Q: What does r2SCAN give for GdAsO (space group Imm2)?
A: The bulk modulus B0 is 92 GPa.

Q: What does r2SCAN give for ScHfN2 (space group P63/mmc)?
A: The bulk modulus B0 is 243 GPa.